Simulation summary

formula; symmetry; case; method; remark; result
calcium manganese nitride (Ca2MnN3); P-1; -; BEEF-vdW; -; magnetic moment 0.00 μB per atom
Zr2Ti2Ru3N7; R3m; -0.5% biaxial strain in the (0001) plane; DFT-HSE06; -; calculated band gap 0.00 eV
RbNiO6I; P312; at 3 GPa; DFT-r2SCAN; doubtful; hole mass (harmonic mean over directions) 3.849 m_e
C10H10Cl4N2Pt; C2/m; at 1.5 GPa; HSE06+D3(BJ); -; electron effective mass 2.18 electron masses
Sr5Bi2OTe; P4/mmm; -; DFT-HSE06; -; calculated smallest direct gap 1.411 eV
NbMoSi2C4; P3m1; P3m1 order with 30% unlike pairs; PET-OMat-S (machine-learned potential); -; "elastic constant C44 35.90 GPa; highest zone-centre vibration of the computed cell 774.3 cm⁻¹; energy relative to the P3m1 order with 40% unlike pairs -54.23 meV/atom; Poisson's ratio (Hill average) 0.345; longitudinal speed of sound in a polycrystal 7.478 km/s; transverse speed of sound in a polycrystal 3.636 km/s"
TiW2Al2; P4/mbm; -; DFT-PBEsol; -; "density of states within about 0.2 eV of the Fermi level 0.368 states/eV per atom; shear modulus (Hill average) 118.2 GPa; Young's modulus (Hill average) 294.2 GPa; elastic constant C11 320.1 GPa; elastic constant C12 116.0 GPa; elastic constant C13 134.6 GPa"
manganese iron germanide (MnFe6Ge); P-6m2; +1.2% uniaxial strain along [11-20]; SevenNet-0 (machine-learned potential); -; "energy relative to the unstrained cell -13.70 meV/atom; uniaxial stress, positive in tension 0.193 GPa"
Ni2PtCu4Al3 intermetallic; P3m1; at 8 GPa; DFT-r2SCAN; -; change in volume -5.136 %
C6H9BrN2Se2; C2/c; on the lattice of C6H9BrN2S2; DD-RSH-CAM; -; calculated band gap 4.86 eV
CoNi2Al3; P-3m1; -; vdW-DF-cx+SOC; -; density of states within about 0.2 eV of the Fermi level 0.645 states/eV per atom
MoAs (molybdenum monoarsenide); Cmcm; -; r²SCAN+SOC; -; volume 15.8 Å³ per atom
Ca3PtPd8; R-3m; -; DFT-r2SCAN; -; "elastic constant C33 208.9 GPa; elastic constant C44 38.32 GPa; Poisson's ratio (Hill average) 0.337; longitudinal speed of sound in a polycrystal 4.525 km/s; transverse speed of sound in a polycrystal 2.242 km/s; elastic Debye temperature 284.5 K"
Zr2Ru3IrSi2Ge; Amm2; -; PET-OMat-S (machine-learned potential); -; formation energy -0.71 eV per atom
AuPbBi intermetallic; P3m1; -; DFT-PBEsol; -; "density of states within about 0.2 eV of the Fermi level 0.462 states/eV per atom; mean Fermi velocity 9.486 10⁵ m/s"
YBiIn2O6; P-6m2; -; r²SCANh; -; calculated band gap 2.14 eV
ordered Ba0.5Sr0.5BiO3; Cm; -; DFT (LDA); doubtful: it includes the strain energy of another functional's geometry; formation energy -2.19 eV per atom
Cd2InSbO6; R3; -; DFT-PBEsol; doubtful; static dielectric constant 15.2
AmBi intermetallic; R-3m; -; DFT-PBEsol; -; elastic Debye temperature 136.2 K
silver copper phosphide (AgCu5P); P4/mmm; +2.4% biaxial strain in the (100) plane; DFT-r2SCAN; -; volume 13.5 Å³ per atom
NiPdAuZn3 intermetallic; I4/mmm; +1.5% biaxial strain in the (110) plane; DFT-HSE06; -; "density of states within about 0.4 eV of the Fermi level 0.232 states/eV per atom; energy relative to the unstrained cell 4.381 meV/atom; mean in-plane stress, positive in tension 3.421 GPa"
silver cadmium fluoride (AgCdF3); Pm-3m; -; DFT-HSE06; -; calculated smallest direct gap 4.546 eV
manganese iridium oxide (MnIr3O8); R-3m; -; LDA (VWN); -; magnetic moment 0.20 μB per atom
MgC2; P42/mnm; +0.8% biaxial strain in the (001) plane; HSE06+BSE; -; "binding energy of the lowest direct exciton 0.451 eV; reflectance at 589 nm 12.61 %; refractive index at 589 nm 2.101"